Within rVV10, CaRu2GeAs [I4mm] (+0.5% biaxial strain in the (100) plane) is found to have a volume per atom of 19 Å³ per atom.

Within r2SCAN, cubic Laves phase Cr₂Nb ((001) plane strained biaxially by +0.5%) is found to have a density of states within about 0.2 eV of the Fermi energy of 0.997 states/eV per atom, an energy difference ΔE with respect to the unstrained lattice of 0.469 meV per atom and an average in-plane stress (σxx + σyy)/2 (tensile > 0) of 1.115 GPa.

BaMgPd2Cd2 [P-3m1] was studied in PBEsol, where its volume per atom equals 23 Å³ per atom.

Within r2SCAN, Hg₂LaMg₂ [Fmmm] is found to have a density of states within about 0.4 eV of the Fermi energy of 0.668 states/eV per atom and a highest Gamma-point phonon wavenumber of the calculated cell of 261.0 cm^-1.

Hf2AlC MAX phase [P63/mmc] was studied in r²SCAN+SOC, where its volume per atom equals 17 Å³ per atom.

Tl₄RbK₃S₄ [P3m1] was studied in r2SCAN, where its mass per unit volume equals 4.868 g/cm^3, its average nearest-neighbour interatomic distance equals 2.928 Å, its unit-cell edge length a equals 8.553 Å, its lattice constant c equals 6.183 Å, its average nearest-neighbor distance around Rb (CN = 3) equals 3.188 Å and its average nearest-neighbor distance around K (CN = 3) equals 3.068 Å.

Within r²SCANh, ZnCu₂SiSe₂Te₂ [Fmm2] is found to have a calculated electronic band gap of 0.9 eV.

CoFeEuP₂ [I-4m2] was studied in MACE-MPA-0 (machine-learned potential), where its volume per atom equals 15 Å³ per atom.